Computed values

Formula & Symmetry & System & Functional & Remark & Result \\
\hline
Sc$_2$IrPd & P4/mmm & - & GGA-PBEsol & - & formation enthalpy -0.96 eV atom⁻¹ \\
TaVPt$_6$ & Cmmm & (001) biaxial strain, ε = +1.6% & r2SCAN+D3(BJ) & - & DOS near E$_F$ (about ±0.2 eV) 0.562 states/eV per atom; electron spin polarization in an energy window around E$_F$ 29.18 %; max. atomic spin moment m$_s$ 1.532 μB; E$_{strain}$ 12.51 meV/atom; mean in-plane stress (negative in compression) 8.131 GPa \\
Heusler ZrRu$_2$Sn & - & - & optPBE-vdW & - & volume 17.1 Å³ per atom \\
LaAuSn & P6$_3$mc & (0001) biaxial strain, ε = +2% & r2SCAN+D3(BJ) & - & volume 26.2 Å³ per atom \\
Hf$_2$GeTiO$_8$ & Cmm2 & - & r²SCAN & - & mass per unit volume 7.489 g/cm^3; avg. NN distance r$_{NN}$ 1.951 Å; unit cell dimension a 6.603 Å; cell length b 6.608 Å; unit cell dimension c 6.154 Å; average distance from the Ge site to its 6 nearest neighbors 1.919 Å \\
HfRu$_2$Ge & Fm$\bar{3}$m & - & GGA-PBEsol & - & bulk modulus 238 GPa \\
Ti$_2$CSi MAX phase & - & (0001) biaxial strain, ε = +1% & r²SCAN & without LO-TO splitting & highest-frequency Γ mode without LO–TO splitting 618 cm⁻¹ \\
LaGeS & P4/nmm & - & r²SCAN & - & calculated energy gap 0.00 eV \\
Sc$_2$Zr$_2$Cu & I4/mmm & - & r²SCAN & - & DOS near E$_F$ (about ±0.2 eV) 1.329 states/eV per atom; direction-averaged Drude plasma frequency 3.580 eV; bare in-plane plasma frequency ω$_p$,ab 3.860 eV; Drude ħω_p (c-axis component) 2.942 eV; orientation-averaged ρλ product 10.98 10⁻¹⁶ Ω m²; in-plane ρλ product 9.862 10⁻¹⁶ Ω m² \\
ordered Cd$_{0.25}$Hg$_{0.75}$Te & Amm2 & - & PET-MAD-S 1.6 (machine-learned potential) & without LO-TO splitting & highest-frequency Γ mode without LO–TO splitting 141 cm⁻¹ \\
Mg$_3$N$_2$ & R$\bar{3}$c & - & r²SCAN & - & lowest optical phonon frequency at Γ (imaginary shown as negative) 231.1 cm⁻¹; average lattice thermal conductivity at 300 K 16.82 W/m·K; in-plane (⊥ c) lattice thermal conductivity at 300 K 16.34 W/m·K; c-axis κ$_{lat}$ at 300 K 17.77 W/m·K; isotopically pure lattice thermal conductivity κ$_{pure}$ at 300 K, averaged over x, y and z 17.63 W/m·K \\
SrCu & R$\bar{3}$m & - & SevenNet-l3i5 (machine-learned potential) & - & volume 31.4 Å³ per atom \\
AlCoF6 & R-3 & - & MACE-MPA-0 (machine-learned potential) & - & bulk modulus 45 GPa \\
Rb$_2$TaSCl$_5$ & I4mm & - & GGA-PBEsol & - & Voigt–Reuss–Hill shear modulus 6.85 GPa; Hill Young's modulus E$_H$ 17.49 GPa; stiffness matrix element C11 27.18 GPa; stiffness matrix element C12 5.69 GPa; stiffness matrix element C13 8.63 GPa \\
Sr3Sc2Au2O5Se2 & I4/mmm & - & HSE & - & calculated minimum direct band gap 1.437 eV \\
CrAl & Cmcm & - & PET-OMat-S (machine-learned potential) & - & lowest optical phonon frequency at Γ (imaginary shown as negative) -92.60 cm⁻¹ \\